Simulation summary

Formula & Space group & Case & Theory & Remark & Result \\
\hline
ZrNb3C4 & R-3m, #166 & O on the C site (next to 6 Nb), 1/16 substitution & PBE & doubtful: it includes the strain energy of another functional's geometry & ΔE_sub -2.7 eV \\
InGaN2 & P3m1, #156 & (11-20) surface plane, film thickness 8.3 Å & LDA & - & nearest-neighbor distance averaged over all atoms 1.938 Å; extent of the slab's atomic coordinates along the surface normal 6.959 Å; separation of the closest pair of atoms 1.830 Å \\
GaAlP2 & R3m, #160 & (11-20) surface plane, film thickness 7.7 Å & MS2 & - & VBM depth below vacuum 5.9 eV \\
Ge2SiC3 & Cm, #8 & In on the Ge site (3-fold site), 1/12 substitution & PBE & - & ΔE_sub 1.3 eV \\
Ga3Al2InN3P3 & P31m, #157 & neutral vacant P site (next to 1 Al and 3 Ga), periodic cell with 36 atoms & PBE & - & average outward movement of the atoms coordinating the defect site -0.088 Å; maximum host-atom displacement Δr_max 0.401 Å \\
Sb4SeTe5 & - & two-dimensional crystal & HSE06@PBE & - & calculated largest energy gap near the Fermi level 0.932 eV; calculated energy separation between the highest filled and lowest empty states 0.932 eV \\
orthorhombic CaH2 & - & neutral F interstitial defect, periodic cell with 24 atoms & PBEsol & - & maximum host-atom displacement Δr_max 2.609 Å \\
HfTiO4 & P-42_1m, #113 & (100) surface plane, film thickness 7.1 Å & PBE & - & surface formation energy 0.9 J m⁻² \\
Ta2AsP & Imm2, #44 & (010) surface plane, film thickness 8.5 Å & PBEsol & - & density of states N(E) averaged over approximately EF ± 0.2 eV 0.662 states/eV per atom \\
MgZnO2 & R-3m, #166 & neutral vacant Zn site, 28 atoms per supercell, pure elements as reference & SCAN & doubtful: it includes the strain energy of another functional's geometry & defect formation enthalpy ΔHf 5.4 eV \\
Ga5AlP2NAs3 & Pm & - & PBE & doubtful: it includes the strain energy of another functional's geometry & E_mix (ref. Ga5AlP3As3 and Ga5AlN3As3, both Pm) 38.03 meV/atom \\
InAl4P3As2 & Cm, #8 & neutral native Al interstitial, 30 atoms per supercell, pure elements as reference & r2SCAN & - & defect formation enthalpy ΔHf 3.5 eV \\